CCSD(T)//ωB97X-D3(BJ) run on the gas-phase dissociation Te(OEt)2 → Te(OEt) + OEt (remark: not checked against measurements; a structure keeps a stray imaginary mode) finished: bond dissociation energy at 0 K = 2.48 eV
rev-vdW-DF2 run on SiHCl3* → SiHCl2* + Cl* on the Si-terminated C54-TiSi2(111) surface (remark: this method missed its lab check; a lower path, on which other bonds change too, may exist) finished: energy of the transition state relative to the gas-phase reactant = 0.23 eV
DFT (r2SCAN) run on monoclinic ZrO2, Co_{Zr}, net spin 4 μB at charge -1 and 3 μB at charge -2 (remark: the host also self-traps holes; such barriers missed their lab check, and real ones can be far lower) finished: Marcus capture barrier (hole capture at charge -2) = 0.26 eV
RPBE run on Ir1 Si1 (Pnma), Ir-Si divacancy (remark: not checked against measurements; the perfect crystal would probably distort at 0 K; the crystal distorts easily, so it may depend on the cell; may not be converged with the cell's size) finished: binding energy (positive if they attract) (Si vacancy and Ir vacancy) = 0.58 eV